Calculated properties

We ran PBEsol+D3 on a sheet of NaBiCl4 (+2% biaxial strain in its plane) and found that its computed lowest direct bandgap is 2.916 eV.

When LiZnBiS4 (I-4) (at 0.5 GPa) is calculated with HSE06, the computed lowest direct bandgap is 1.564 eV.

We ran LDA (VWN) on PbSnI4 (R-3m) and found that its computed lowest direct bandgap is 1.777 eV.

When wurtzite MgO is calculated with HSE06, the computed lowest direct bandgap is 5.094 eV. Experiment gives MgO (magnesia, Fm-3m) a band gap of 7.8 eV.

When Li2TaNbO6 (R-3, rhombohedral) (biaxial ε∥ = +1.5%, (0001) plane) is calculated with PBE, the computed lowest direct bandgap is 2.879 eV.

When InAlBN3 (P3m1) is calculated with HSEsol, the computed lowest direct bandgap is 2.222 eV.

When cubic BiAlO3 (starting from the Pm-3m structure) is calculated with PBE+SOC, the computed lowest direct bandgap is 1.819 eV.

We ran HSE06@PBE on Sn2InTaO6 (P4/mmm, tetragonal) and found that its computed lowest direct bandgap is 2.812 eV.